DFT results

| Compound | Method | Remark | Allen-Feldman thermal conductivity (100 K) [W/(m K)] | Allen-Feldman thermal conductivity (150 K) [W/(m K)] | Allen-Feldman thermal conductivity (200 K) [W/(m K)] | Allen-Feldman thermal conductivity (250 K) [W/(m K)] | Allen-Feldman thermal conductivity (400 K) [W/(m K)] | Allen-Feldman thermal conductivity (500 K) [W/(m K)] |
|---|---|---|---|---|---|---|---|---|
| amorphous Ge17S50Te33 | r2SCAN+rVV10 | a learned potential made the glass; this method failed its lab check; its conductivities tend to be low | 0.125 | 0.134 | 0.138 | 0.141 | 0.144 | 0.144 |
| amorphous Ti83Al17 oxide | r2SCAN+rVV10 | a learned potential made the glass; this method failed its lab check; its conductivities tend to be low | 0.538 | 0.811 | 1.01 | 1.16 | 1.40 | 1.47 |